Ca3AuAl3Ge2 [P31m], neutral vacancy on the Ca sublattice, vs. pure elements, 27 atoms/cell by PET-OMat-S (machine-learned potential) => formation energy 2.6 eV
CaMgCu2P2 [P-3m1], neutral P interstitial, 24-atom cell, from the pure elements by HSE (remark: doubtful: it includes the strain energy of another functional's geometry) => formation energy 2.4 eV
Mg4Pd3Au [R-3m], neutral vacancy on the Mg sublattice (14-fold site), vs. pure elements, 32 atoms/cell by PET-MAD-S 1.6 (machine-learned potential) => formation energy 2.2 eV
Sr2Ir3PtGa4 [P-4m2], neutral antisite Pt on the Ir sublattice (4-fold site), vs. pure elements, 30 atoms/cell by PET-MAD-S 1.6 (machine-learned potential) => formation energy -0.6 eV
Ba2ZnGa4Si3 [P-4m2], neutral vacancy on the Si sublattice (4-fold site), vs. pure elements, 30 atoms/cell by WC (remark: doubtful: it includes the strain energy of another functional's geometry) => formation energy 0.2 eV
Si [P21/m], neutral lattice vacancy (site 3 of 9), vs. pure elements, 36 atoms/cell by LDA (remark: doubtful: it includes the strain energy of another functional's geometry) => formation energy 2.9 eV
SrLa2Rh9 [R-3m], neutral vacancy on the Rh sublattice (site 3 of 3), vs. pure elements, 36 atoms/cell by r²SCAN => formation energy 1.6 eV
MnRuFeAl [R3m], neutral Fe vacancy, 32-atom cell, from the pure elements by MACE-MPA-0 (machine-learned potential) => formation energy 1.1 eV
MgSc4Ir2Cu [R-3m], neutral vacancy on the Ir sublattice, vs. pure elements, 32 atoms/cell by r²SCAN => formation energy 3.5 eV
Ta4NbMo3 [Pmmm], neutral Nb-on-Ta antisite (next to 6 Mo, 2 Nb and 6 Ta), 32-atom cell, from the pure elements by HSE (remark: doubtful: it includes the strain energy of another functional's geometry) => formation energy 0.1 eV
YTaGe [I4/mmm], neutral antisite Ge on the Ta sublattice, vs. pure elements, 30 atoms/cell by r2SCAN+SOC (remark: doubtful: it includes the strain energy of another functional's geometry) => formation energy 0.1 eV
K2B2Se7 [P-1], neutral Se vacancy (site 3 of 4), 44-atom cell, from the pure elements by PET-OMat-S (machine-learned potential) => formation energy 0.6 eV
ordered Rb1.5K0.5ZnGe [Pm], neutral vacancy on the Ge sublattice (site 2 of 2), vs. pure elements, 32 atoms/cell by PET-OMat-S (machine-learned potential) => formation energy 1.6 eV
ordered SnS1.75Te0.25 [Pm], neutral antisite Sn on the S sublattice (site 4 of 7), vs. pure elements, 24 atoms/cell by PET-OMAD-S (machine-learned potential) (remark: doubtful: it includes the strain energy of another functional's geometry) => formation energy 1.0 eV
Na2AgPO4 [I-42m], neutral Na-on-Ag antisite, 32-atom cell, from the pure elements by GGA-PBEsol => formation energy -3.0 eV
Ta5GaB2 [Fmmm], neutral Ga-on-Ta antisite (3-fold site), 32-atom cell, from the pure elements by BEEF-vdW => formation energy 2.4 eV